Computed values

* hydroxylated monoclinic HfO₂(001) surface (7.6 bridging OH/nm²), surface Hf atom (bonded to 6 O, and to 2 F of the adsorbate; 1.3 Å below the adsorbate-free surface's top heavy atom) beside reacted XeF2 (split into Xe (with no bond to the surface) and 2 × F (on Hf)), adsorbate coverage of 0.95 per nm²: r²SCAN ΔSCF on r²SCAN+rVV10 geometries (remark: its lab check passed, but had no case like this; other products may be lower; less sure for a transition metal in a compound) Hf 4f7/2 binding energy shift relative to the substrate peak 0.47 eV, initial-state contribution to the Hf 4f7/2 core-level shift relative to the substrate peak 0.21 eV, final-state component of the Hf 4f7/2 CLS (referenced to the substrate line) 0.26 eV